Calculated properties

Compound & Space group & Theory & Remark & Result \\
\hline
Mg4HgS5 & R3m & HSE & - & lattice thermal conductivity along a at 300 K by the Boltzmann equation in HSE06 11.02 W/(m K); lattice thermal conductivity along b at 300 K by the Boltzmann equation in HSE06 11.02 W/(m K); lattice thermal conductivity along c at 300 K by the Boltzmann equation in HSE06 1.60 W/(m K); free path beyond which half of the heat is carried at 300 K by the Boltzmann equation in HSE06 25.3 nm; mean lattice thermal conductivity with one isotope of each element at 300 K by the Boltzmann equation in HSE06 8.21 W/(m K); share of the heat-carrying phonons' scattering that is by four-phonon collisions at 300 K by the Boltzmann equation in HSE06 17.2 % \\
MgZrO3 & R3c & HSE & - & lattice thermal conductivity along a at 300 K by the Boltzmann equation in HSE06 9.89 W/(m K); lattice thermal conductivity along b at 300 K by the Boltzmann equation in HSE06 9.89 W/(m K); lattice thermal conductivity along c at 300 K by the Boltzmann equation in HSE06 11.12 W/(m K); free path beyond which half of the heat is carried at 300 K by the Boltzmann equation in HSE06 47.2 nm; mean lattice thermal conductivity with one isotope of each element at 300 K by the Boltzmann equation in HSE06 10.44 W/(m K); share of the heat-carrying phonons' scattering that is by four-phonon collisions at 300 K by the Boltzmann equation in HSE06 3.7 % \\
Gd$_{2}$NaSe$_{3}$ & Immm & HSE & without scattering by electrons or spins, k-mesh untested; metallic, and in good metals electrons carry most of the heat; the lattice part leaves out scattering by electrons, so may be too high & lattice thermal conductivity along a at 300 K by the Boltzmann equation in HSE06 6.45 W/(m K); lattice thermal conductivity along b at 300 K by the Boltzmann equation in HSE06 8.52 W/(m K); lattice thermal conductivity along c at 300 K by the Boltzmann equation in HSE06 4.65 W/(m K); mean lattice thermal conductivity with one isotope of each element at 300 K by the Boltzmann equation in HSE06 6.63 W/(m K); lattice thermal conductivity in its best direction at 300 K by the Boltzmann equation in HSE06 8.52 W/(m K) \\
Al$_{4}$Ga$_{2}$O$_{9}$ & P$\bar{3}$c1 & HSE & - & lattice thermal conductivity along a at 300 K by the Boltzmann equation in HSE06 14.30 W/(m K); lattice thermal conductivity along b at 300 K by the Boltzmann equation in HSE06 14.30 W/(m K); lattice thermal conductivity along c at 300 K by the Boltzmann equation in HSE06 17.19 W/(m K); free path beyond which half of the heat is carried at 300 K by the Boltzmann equation in HSE06 78.7 nm; mean lattice thermal conductivity with one isotope of each element at 300 K by the Boltzmann equation in HSE06 15.40 W/(m K); share of the heat-carrying phonons' scattering that is by four-phonon collisions at 300 K by the Boltzmann equation in HSE06 3.4 % \\
Mg3HgO4 & Pmn21 & HSE & - & lattice thermal conductivity along a at 300 K by the Boltzmann equation in HSE06 11.31 W/(m K); lattice thermal conductivity along b at 300 K by the Boltzmann equation in HSE06 10.20 W/(m K); lattice thermal conductivity along c at 300 K by the Boltzmann equation in HSE06 14.18 W/(m K); free path beyond which half of the heat is carried at 300 K by the Boltzmann equation in HSE06 94.2 nm; mean lattice thermal conductivity with one isotope of each element at 300 K by the Boltzmann equation in HSE06 12.27 W/(m K); share of the heat-carrying phonons' scattering that is by four-phonon collisions at 300 K by the Boltzmann equation in HSE06 14.6 % \\
BCaGaO$_{4}$ & Ccc2 & HSE & - & lattice thermal conductivity along a at 300 K by the Boltzmann equation in HSE06 3.38 W/(m K); lattice thermal conductivity along b at 300 K by the Boltzmann equation in HSE06 3.09 W/(m K); lattice thermal conductivity along c at 300 K by the Boltzmann equation in HSE06 4.08 W/(m K); free path beyond which half of the heat is carried at 300 K by the Boltzmann equation in HSE06 40.8 nm; mean lattice thermal conductivity with one isotope of each element at 300 K by the Boltzmann equation in HSE06 3.53 W/(m K); share of the heat-carrying phonons' scattering that is by four-phonon collisions at 300 K by the Boltzmann equation in HSE06 15.2 % \\
BaMnTeO6 & P312 & HSE & without scattering by spins & lattice thermal conductivity along a at 300 K by the Boltzmann equation in HSE06 10.09 W/(m K); lattice thermal conductivity along b at 300 K by the Boltzmann equation in HSE06 10.09 W/(m K); lattice thermal conductivity along c at 300 K by the Boltzmann equation in HSE06 4.42 W/(m K); mean lattice thermal conductivity with one isotope of each element at 300 K by the Boltzmann equation in HSE06 8.30 W/(m K); lattice thermal conductivity in its best direction at 300 K by the Boltzmann equation in HSE06 10.09 W/(m K) \\
Ga$_{2}$O$_{7}$Si$_{2}$ & P2$_{1}$/c & HSE & - & lattice thermal conductivity along a at 300 K by the Boltzmann equation in HSE06 10.33 W/(m K); lattice thermal conductivity along b at 300 K by the Boltzmann equation in HSE06 10.67 W/(m K); lattice thermal conductivity along c at 300 K by the Boltzmann equation in HSE06 8.88 W/(m K); free path beyond which half of the heat is carried at 300 K by the Boltzmann equation in HSE06 80.4 nm; mean lattice thermal conductivity with one isotope of each element at 300 K by the Boltzmann equation in HSE06 10.15 W/(m K); share of the heat-carrying phonons' scattering that is by four-phonon collisions at 300 K by the Boltzmann equation in HSE06 5.8 % \\